Compound; Space group; System; Method; Result; experiment
Ca2TaSnO6; P4/mmm, No. 123; -; SevenNet-l3i5 (machine-learned potential); "second-order elastic constant C44 33.99 GPa; Poisson's ratio (Voigt–Reuss–Hill average) 0.320; polycrystalline longitudinal sound velocity 5.953 km s⁻¹; polycrystalline shear wave velocity 3.061 km s⁻¹; Debye temperature from elastic constants 428.9 K"; -
NbWMoSi6; I4mm, No. 107; -; PET-OMat-S (machine-learned potential); "second-order elastic constant C44 164.3 GPa; Poisson's ratio (Voigt–Reuss–Hill average) 0.196; polycrystalline longitudinal sound velocity 7.378 km s⁻¹; polycrystalline shear wave velocity 4.536 km s⁻¹; Debye temperature from elastic constants 618.2 K"; -
NaLaSn2O6; P4/mmm, No. 123; -; SevenNet-0 (machine-learned potential); "second-order elastic constant C44 57.67 GPa; Poisson's ratio (Voigt–Reuss–Hill average) 0.288; polycrystalline longitudinal sound velocity 6.124 km s⁻¹; polycrystalline shear wave velocity 3.338 km s⁻¹; Debye temperature from elastic constants 464.0 K"; -
La2CoNbS6; P4/mmm; -; MACE-MPA-0 (machine-learned potential); second-order elastic constant C44 15.28 GPa; -
rock-salt YTe; -; -; LDA; second-order elastic constant C44 9.53 GPa; -
SrFeCO2; P4/mmm, No. 123; -; CHGNet 0.3.0 (machine-learned potential); "second-order elastic constant C44 33.58 GPa; Poisson's ratio (Voigt–Reuss–Hill average) 0.263; polycrystalline longitudinal sound velocity 5.517 km s⁻¹; polycrystalline shear wave velocity 3.131 km s⁻¹; Debye temperature from elastic constants 451.3 K"; -
BAl3P2As2; P3m1, No. 156; -; PET-OMAD-S (machine-learned potential); "second-order elastic constant C44 37.39 GPa; Poisson's ratio (Voigt–Reuss–Hill average) 0.278; empirical Vickers hardness estimate 6.636 GPa; polycrystalline longitudinal sound velocity 6.632 km s⁻¹; polycrystalline shear wave velocity 3.675 km s⁻¹; Debye temperature from elastic constants 453.9 K"; -
Au; Fm-3m, No. 225; -; r²SCAN; "second-order elastic constant C44 27.08 GPa; Poisson's ratio (Voigt–Reuss–Hill average) 0.441; polycrystalline longitudinal sound velocity 3.116 km s⁻¹; polycrystalline shear wave velocity 1.014 km s⁻¹; Debye temperature from elastic constants 132.1 K"; C44 42 GPa (fcc, 298 K), Poisson's ratio 0.44 (fcc), longitudinal speed of sound 3240 m/s (293 K, hard drawn), transverse speed of sound 1.2 km/s (approximate), Debye temperature 170 K (approximate)
GeSi4C5; R3m, No. 160; -; PET-MAD-S 1.6 (machine-learned potential); second-order elastic constant C44 150.1 GPa; -
K3ClI2; P-3m1, No. 164; -; MACE-MPA-0 (machine-learned potential); "second-order elastic constant C44 8.93 GPa; Poisson's ratio (Voigt–Reuss–Hill average) 0.277; polycrystalline longitudinal sound velocity 2.832 km s⁻¹; polycrystalline shear wave velocity 1.573 km s⁻¹; Debye temperature from elastic constants 151.2 K"; -
Li2TaSbO6; R3; -; PET-OMat-S (machine-learned potential); "second-order elastic constant C44 132.4 GPa; Poisson's ratio (Voigt–Reuss–Hill average) 0.197; polycrystalline longitudinal sound velocity 6.664 km s⁻¹; polycrystalline shear wave velocity 4.092 km s⁻¹; Debye temperature from elastic constants 609.5 K"; -
In3GaTe4; P3m1, No. 156; -; PET-OMat-S+D3(BJ) (machine-learned potential); "second-order elastic constant C44 10.29 GPa; Poisson's ratio (Voigt–Reuss–Hill average) 0.275"; -
SnSeTe; P3m1, No. 156; at the lattice parameters of PtSeTe; PBE+D3(BJ); second-order elastic constant C44 45.78 GPa; -
Cd2HgSeTe2; I-4m2, No. 119; -; PBEsol; "second-order elastic constant C44 20.72 GPa; Poisson's ratio (Voigt–Reuss–Hill average) 0.355; polycrystalline longitudinal sound velocity 3.135 km s⁻¹; polycrystalline shear wave velocity 1.484 km s⁻¹; Debye temperature from elastic constants 156.2 K"; -
MgZnO2; R3m, No. 160; -; rigid-ion Morse (force field); second-order elastic constant C44 29.29 GPa; -
Pb2Si6C7Ge; P3m1, No. 156; -; MACE-MPA-0 (machine-learned potential); "second-order elastic constant C44 4.08 GPa; Poisson's ratio (Voigt–Reuss–Hill average) 0.386"; -